Calculated properties

crystal & space group & method & shear modulus of elasticity [GPa] & Young modulus [GPa] & Poisson coefficient & mass density [g/cm^3] & bulk modulus (K) [GPa] & universal elastic anisotropy (A$_U$) \\
\hline
SrPdIn & P-62m & r²SCAN & 19.4 & 52.4 & 0.35 & 6.88 & 58.1 & 1.3 \\
ordered CdTe$_{0.5}$Se$_{0.5}$ & P3m1, no. 156 & r²SCAN+rVV10 & 13.3 & 36.5 & 0.37 & 5.70 & 47.2 & 0.34 \\
Ba$_2$Au$_2$BiSb & P-6m2, no. 187 & r²SCAN+rVV10 & 28.5 & 71.7 & 0.26 & 8.79 & 46.0 & 0.33 \\
Mn3GeC & Pm-3m & r²SCAN & 61.6 & 153 & 0.24 & 6.48 & 99.2 & 0.33 \\